First-principles data

| Formula | Space group | Case | Theory | Remark | Result | expt. |
|---|---|---|---|---|---|---|
| D03 trimanganese silicide | - | - | r²SCAN | - | spin polarisation near the Fermi level 22.11 %; largest spin moment on one atom 2.848 μB | ordered moment 0.2 μB (Heusler type, for Mn, Mn II site, approximate) |
| Ba3FeRuO8 | R3m | - | PBEsol | - | spin polarisation near the Fermi level 19.79 %; largest spin moment on one atom 2.511 μB | - |
| IrRhAl4 | - | (010) film, about 7 Å thick (on the ordered crystal's own axes), with Co for the outermost Al | PBEsol | doubtful | spin polarisation near the Fermi level -60.74 % | - |
| CoNiCu3Al5 (110) | P4mm | film 4.1 angstroms in thickness | HSE06 | doubtful | spin polarisation near the Fermi level -10.76 % | - |
| CoAu5 (110) | P4/mmm | film 8.1 angstroms in thickness | PBEsol | doubtful | spin polarisation near the Fermi level -53.09 % | - |
| VSnS4 | Imma | (110) surface, 9.8 Å film | TM | doubtful | spin polarisation near the Fermi level 56.40 % | - |
| Mo2Mn3Fe | R-3m | - | PBEsol | - | spin polarisation near the Fermi level -0.45 %; largest spin moment on one atom 0.384 μB | - |
| MnAu5Cu6 (001) | Immm | film 5.9 angstroms in thickness | r²SCAN | doubtful | spin polarisation near the Fermi level 6.13 % | - |
| Mg2ZrTi | - | (110) film, about 8 Å thick, with Ag for the outermost Mg | PBEsol | - | spin polarisation near the Fermi level -2.43 %; largest spin moment on one atom 0.571 μB | - |
| RhNiPt3 | Cm | - | r²SCAN | - | spin polarisation near the Fermi level -21.97 %; largest spin moment on one atom 1.019 μB; energy of mixing from RhNi4 and RhPt4 in the I4/m structure -46.11 meV/atom | - |
| Gd2Au2Sn | P4/mbm | (100) surface, 3.9 Å film | WC | - | spin polarisation near the Fermi level -28.76 %; largest spin moment on one atom 6.934 μB | - |
| Mn6Ga5Al (010) | Cmmm | film 5.7 angstroms in thickness | PBEsol | doubtful | spin polarisation near the Fermi level -4.47 % | - |
| Mo3VS3Se5 | P3m1 | Sb replacing Se (site 4 of 5), 1 of 15 replaced | r²SCAN+D3(BJ) | doubtful: the cells may be in different spin or electronic states, so their differences needn't come from the stated change | spin polarisation near the Fermi level -18.87 %; net spin moment of the cell 3.768 μB | - |
| CaNi2Zn3 | P6/mmm | Fe replacing Ni, 1 of 12 replaced | HSE06 | - | spin polarisation near the Fermi level -0.15 %; net spin moment of the cell 2.654 μB; largest spin moment on one atom 3.030 μB | - |
| Ta5Fe (110) | P4/mmm | film 4.5 angstroms in thickness | r²SCAN | - | spin polarisation near the Fermi level -23.16 %; largest spin moment on one atom 1.722 μB | - |
| HfCoAl2 | P4/mmm | neutral B in an interstitial position, simulation box of 32 atoms | PBEsol | doubtful | spin polarisation near the Fermi level 0.48 %; net spin moment of the cell 1.627 μB | - |
| Ta3Bi2S6 | P6_3/mcm | Mo replacing Bi, 1 of 8 replaced | PBEsol | - | spin polarisation near the Fermi level 6.22 % | - |
| HfTiF6 | Fm-3m | - | r²SCAN | - | spin polarisation near the Fermi level 100 %; largest spin moment on one atom 1.434 μB | - |
| FePt2Ni | I-4m2 | (100) surface, 3.7 Å film | r²SCAN+rVV10 | doubtful | spin polarisation near the Fermi level -55.25 % | - |
| Fe11Si5 | Pm-3m | Sb replacing Si (site 2 of 3), 1 of 10 replaced | PBEsol | doubtful: the average over energy may be far from the value at the Fermi level itself, and can even change the other way | spin polarisation near the Fermi level 30.89 % | - |
| Cu2C3S3 | P-1 | Ru substituting for Cu (site 1 of 3), 1 in 8 | HSE06 | - | spin polarisation near the Fermi level 60.56 %; net spin moment of the cell 0.991 μB; largest spin moment on one atom 1.211 μB | - |
| VSnPt2Se8 | C2/m | sheet, 1 layer | r²SCAN+rVV10 | doubtful: differences from other cells or methods may come from unequal k-meshes, smearings or other settings | spin polarisation near the Fermi level 54.24 % | - |
| Y2Co3Ge | R-3m | neutral C in an interstitial position, simulation box of 24 atoms | PBEsol | - | spin polarisation near the Fermi level -4.41 %; net spin moment of the cell 0.708 μB; largest spin moment on one atom 0.308 μB | - |
| Fe3Ge | Fm-3m | Cr substituting for Fe (next to 8 Fe), 1 in 24 | r²SCAN | doubtful: two programs disagree under PBEsol | spin polarisation near the Fermi level -47.01 %; net spin moment of the cell 55.1 μB | - |